First-principles data

## polar orthorhombic (Pca21) Hf0.25Zr0.75O2 with Al on 12.5% of the cation sites and compensating vacancies on 3.12% of the O sites, stress-free, single Zr21Hf7Al4O62 special quasirandom structure, collective polarization reversal through the nonpolar tetragonal intermediate
r2SCAN+rVV10 results
remark: not checked against measurements; a more distorted form of the stress-free polar phase is lower; the tetragonal structure is distorted; the reversed state isn't stable
ΔE‡ to reach the t phase: 11.0 meV per formula unit